Calculations on NbWSe3Te in P3m1 with r²SCAN+D3(BJ) yield a lowest optical phonon at the zone centre (negative if imaginary) of 21.13 cm⁻¹.
With DFT (PBEsol), we obtain for Ca2Mn2Rh2As3P in C2 (remark: doubtful: it relaxed to a cell whose proportions differ from the given one's by over 8%) a volume of 16.5 Å³ per atom.
With DFT (LDA), we obtain for ordered InP0.5Sb0.5 in R3m an elastic constant C33 of 104.6 GPa, an elastic constant C44 of 22.72 GPa, a Poisson's ratio (Hill average) of 0.302, a Vickers hardness (empirical estimate) of 3.871 GPa, a longitudinal speed of sound in a polycrystal of 4.081 km/s and a transverse speed of sound in a polycrystal of 2.175 km/s.
With PBEsol+DMFT, we obtain for V2Fe intermetallic in P-3m1 (at p = 7.5 GPa) a largest lasting moment of a d shell in the paramagnet of 0.159 μB, a largest instantaneous moment of a d shell of 1.860 μB and a mass enhancement of the quasiparticles of 1.274.